Computed values

| compound | system | theory | remark | result |
|---|---|---|---|---|
| Si(100)-(2×1), with one H on each dimer atom | reaction Si-H* + Zr(NMe2)4 → Si-Zr(NMe2)3* + HNMe2 (ligand exchange on a hydrogen-ended surface), 1.18 nm² cell | HSE06-D3(BJ)//r2SCAN+rVV10 | not checked against measurements | E_a from the adsorbed state 0.47 eV; relative energy of the transition state (zero = separated reactants) -0.33 eV; ΔE‡_rev (adsorbed products) 0.63 eV; overall energy barrier including desorption (largest rise from any state to a later one) 0.47 eV |
| amorphous SiO2 functionalized with 4.1 Si-CH3 groups per square nanometer | reaction Hf(MeCp)2Me(OMe) → Hf(MeCp)2(OMe)* + Me* (opening one of the surface's Si-O bonds; Hf(MeCp)2Me(OMe) = methoxo(methyl)bis(methylcyclopentadienyl)hafnium), surface cell area 1.45 nm² | ωB97M-V//r2SCAN+rVV10 | r2SCAN+rVV10 missed its lab check on barriers; a lower path may exist; may include the release of crowding strain; one patch of a glass that a learned potential made; the slab may have a lower form | activation barrier relative to the adsorbed state 1.97 eV; ΔE_TS (vs. separated reactants) 1.14 eV |